Calculated properties

According to PBEsol+DMFT, the (110) surface of WCr4 (I4/m) (4.6 Å film) has a calculated bandgap of 0.00 eV. According to hybrid DFT (HSE06), VZnAgO$_4$ (No. 82) has a calculated bandgap of 3.99 eV.